Simulation summary

Crystal & Symmetry & System & Theory & Remark & Result \\
\hline
cubic Pb$_4$NaB$_3$N$_6$ & Im$\bar{3}$m & - & r2SCAN & - & volume 15.5 A^3/atom \\
tetragonal Al$_4$CuPd$_3$La$_2$ & P$\bar{4}$m2 & - & r2SCAN & - & near-Fermi-level density of states (DOS, window half-width ≈ 0.4 eV) 0.684 states/eV per atom \\
BaWO4 & P21/m & N substituting for O (site 2 of 3), 1 in 16 & revTPSS & - & net spin magnetization integrated over the cell 1 Bohr magnetons; highest spin moment of any atom 0.456 Bohr magnetons \\
orthorhombic WNbC$_2$ & Imm2 & - & HSE12 & - & calculated band gap E$_g$ 0.00 eV \\
CrAu8Ag2 & P-1 & (001) surface, 22.7 Å film & PBEsol & not the ground state & magnetization M 0.36 μ_B/atom \\
K2NiF4-type CoK$_2$F$_4$ & - & (001) facet, 19.6 Å thin film & r2SCAN & - & magnetization M 0.43 μ_B/atom \\
tetragonal AgTi$_2$ & I4/mmm & Fe-for-Ag substitution, 1 out of 9 & HSE06 & - & near-Fermi-level density of states (DOS, window half-width ≈ 0.4 eV) 0.420 states/eV per atom; spin polarisation of the electronic states near the Fermi level -4.49 %; net spin magnetization integrated over the cell 2.222 Bohr magnetons; highest spin moment of any atom 3.069 Bohr magnetons \\
rhombohedral AuRb$_2$Cs$_3$Sb$_2$ & R$\bar{3}$m & - & PBEsol & - & hole effective mass (harmonic mean over directions) 0.859 m0; Hill-averaged shear modulus G$_H$ 7.07 GPa; Hill Young's modulus E$_H$ 18.40 GPa; C$_{11}$ 29.08 GPa; C$_{12}$ 12.01 GPa; C$_{13}$ 4.69 GPa \\
monoclinic K$_2$N$_2$Cl & C2/m & (010) facet, 6.3 Å thin film & r2SCAN & - & near-Fermi-level density of states (DOS, window half-width ≈ 0.2 eV) 0.488 states/eV per atom \\
orthorhombic CuSc$_2$Y & Cmcm & neutral Sc antisite on the Y site, supercell of 32 atoms & r2SCAN & - & displacement d$_{max}$ of the most displaced host atom 0.095 angstrom \\
rhombohedral MoNbSe$_4$ & R3m & - & v2-sregTM & - & near-Fermi-level density of states (DOS, window half-width ≈ 0.4 eV) 0.402 states/eV per atom \\
rhombohedral ZrNaS$_2$ & R$\bar{3}$m & (11$\bar{2}$0) facet, 7.2 Å thin film & LDA & doubtful: it includes the strain energy of another functional's geometry & surface energy per unit area 0.94 J m⁻² \\
monoclinic V$_5$TaC$_4$ & C2/m & (100) facet, 12.3 Å thin film & r2SCAN+SOC & doubtful: it includes the strain energy of another functional's geometry & surface energy per unit area 2.51 J m⁻² \\
cubic CoTl$_2$MgF$_6$ & Fm$\bar{3}$m & Hg-for-Tl substitution, 1 out of 6 & PBEsol & - & near-Fermi-level density of states (DOS, window half-width ≈ 0.4 eV) 0.439 states/eV per atom; spin polarisation of the electronic states near the Fermi level -82.75 %; net spin magnetization integrated over the cell 9.543 Bohr magnetons; highest spin moment of any atom 2.725 Bohr magnetons \\
HfRu2Si2 & I4/mmm & - & PET-OMAD-S (machine-learned potential) & - & Hill-averaged shear modulus G$_H$ 72.85 GPa; Hill Young's modulus E$_H$ 194.3 GPa; C$_{11}$ 289.3 GPa; C$_{12}$ 133.0 GPa; C$_{13}$ 151.9 GPa; C$_{33}$ 299.5 GPa \\
1T-VSe$_2$ & P$\bar{3}$m1 & Sn-for-vanadium substitution, 1 out of 9 & LDA & not the ground state; doubtful: it includes the strain energy of another functional's geometry & substitutional energy 1.38 eV \\
Ba4Cu3O6Se & Im-3m & neutral Cu vacancy, 28-atom cell, from the pure elements & HSE06 & doubtful: it includes the strain energy of another functional's geometry & formation energy E$_f$ 1.24 eV \\
SiSSe & P21/c & sheet, 3 layers & HISS & doubtful: the cell may not be fully relaxed & calculated band gap E$_g$ 4.32 eV \\
tetragonal Al$_4$Si & I4/m & - & r2SCAN & - & a-axis length 6.242 angstrom; lattice parameter c 3.954 angstrom; theoretical density 2.932 g cm⁻³; mean nearest-neighbour (NN) spacing 2.784 angstrom; minimum atomic pair distance r$_{min}$ 2.783 angstrom \\
purple plague (AuAl2) & Fm-3m & (311) surface, 5.4 Å film & HSE06 & doubtful & near-Fermi-level density of states (DOS, window half-width ≈ 0.2 eV) 0.365 states/eV per atom \\
tetragonal Al$_4$NiPt$_3$La$_2$ & P$\bar{4}$m2 & - & LDA & - & near-Fermi-level density of states (DOS, window half-width ≈ 0.4 eV) 0.740 states/eV per atom \\
orthorhombic In$_3$AlSbTe$_3$ & Immm & - & PET-MAD-S 1.6 (machine-learned potential) & - & K$_0$ 47 GPa \\
rhombohedral ZrSeH$_2$ & R3m & - & PET-OMAD-S (machine-learned potential) & - & volume 11.9 A^3/atom \\
cubic Al$_{16}$Rh$_7$Ti$_6$ & Fm$\bar{3}$m & Ge-for-Al substitution (9-fold site), 1 out of 16 & MS1 & - & near-Fermi-level density of states (DOS, window half-width ≈ 0.4 eV) 0.480 states/eV per atom \\